HfO2 (hafnium dioxide) in P21/c, monoclinic baddeleyite, a < b < c, β = 100°, under uniaxial compressive stress along [001]; r2SCAN (remark: the structure may change to another form before the highest stress; past the first instability in r2SCAN); compressive true stress σ_true at 26% compressive strain: 89.6 GPa; compressive true stress σ_true at 27% compressive strain: 88.0 GPa; compressive true stress σ_true at 28% compressive strain: 88.3 GPa; compressive true stress σ_true at 30% compressive strain: 97.0 GPa
5-layer stack of BN in Ab Bc Cb Ac Cb stacking, bottom-up stacking notation, uppercase anions; optB86b-vdW (remark: not checked against measurements); energy of the valence band top measured from the vacuum level above: -5.869 eV; energy of the conduction band bottom with the top-side vacuum level set to zero: -1.751 eV
the aqueous oxidation of the Si-H bond of Si(SiH3)2(OH)-H (a cluster model of silicon) by H2O2, 3 further explicit waters, etchant at 1 mol/L, multistep oxidation; DLPNO-CCSD(T)/CBS//B3LYP-D4 plus ωB97M-V/SMD solvation (remark: this method missed its lab check; the change with temperature is unreliable); log10 of the pseudo-first-order Eyring rate constant per bond in s⁻¹ at 80 °C and 1 mol/L etchant: -7.5
surface reaction Ru(PF3)4_ads → Ru(PF3)3_ads + PF3_ads over Ru(0001); rev-vdW-DF2 (remark: this method missed its lab check; the saddle has no imaginary mode on a rigid slab); forward barrier Ea,fwd, referenced to the adsorbed reactant: 0.03 eV
gas-phase ion-pair formation e⁻ + (SiMe2OMe)2O → CH3OSi(CH3)OSi(CH3)2OCH3⁺ (rearranged) + CH3⁻ + e⁻, parent molecule: 1,3-dimethoxytetramethyldisiloxane; B2GP-PLYP-D3(BJ)//ωB97X-D3(BJ) (remark: not checked against measurements); thermodynamic threshold (T = 0 K): 8.75 eV
La-doped antipolar orthorhombic Pbca Hf0.5Zr0.5O2 with 6.25% La on the cation sites and 1.56% charge-compensating O vacancies on the O sites, +1% biaxial strain relative to the polar phase's (001) plane, lowest-energy orientation for this phase, one Hf15Zr15La2O63 SQS cell; PBEsol (remark: not checked against measurements); total energy relative to the ferroelectric orthorhombic (Pca2_1) film: -10.5 meV per formula unit
rutile tin(IV) oxide in P42/mnm, In substituting for Sn, direction-averaged, q = -1, n_def = 1e20 cm⁻³, carrier-phonon scattering not included; r2SCAN + T-matrix and Boltzmann transport (remark: this method missed its lab check on dopants that give free carriers; the defect's scattering is probably a little low); κ_lat at room temperature with the defect modeled as a pure force-constant perturbation: 43.8 W/(m·K)
amorphous Al2O3 surface with an OH density of 7.2 nm⁻², reaction InMe3 → InC2H6* + CH3* (InMe3 = trimethylindium), surface cell area 1.11 nm²; r2SCAN+rVV10 (remark: this method missed its lab check on barriers; one patch of a glass that a learned potential made; the slab has a lower form); ETS − E(separated reactants): -0.96 eV